[r²SCAN-D4//ωB97M-V] the gas-phase reaction SeMe2 + NH3 → SeMe(NH2) + CH4 (remark: not checked against measurements; the program warned about an electronic state; the barrier from the reactants' complex may be much higher): Δ‡H (one step, 298 K, from separated reactants) = 332.1 kJ/mol
[CCSD(T)//PBE0-D3(BJ)] gas-phase reaction AsCl3 + HF → AsFCl2 + HCl (remark: not checked against measurements; the barrier from the reactants' complex may be much higher): Δ‡H (one step, 298 K, from separated reactants) = 115.1 kJ/mol
[ωB97M-V//ωB97X-D3(BJ)] the gas-phase reaction Al(CH3CH(CH3)O)(CH3)2 + Si(OCH3)(OSiH3)3 → Al(OSi(OSiH3)3)(CH3)2 + CH3CH(CH3)OCH3, second reactant: a molecular model of a methoxy group; surface modeled: silica (remark: not checked against measurements): enthalpic barrier at 298 K from infinitely separated reactants along the singlet reaction path = 113.6 kJ/mol
[ωB97M-V//PBE0-D3(BJ)] the gas-phase reaction SiF(CH3)3 → Si(CH2)(CH3)2 + HF (remark: this method missed its lab check on main-group barriers; the saddle lies below the separated products): single-step activation enthalpy at 298 K = 336.2 kJ/mol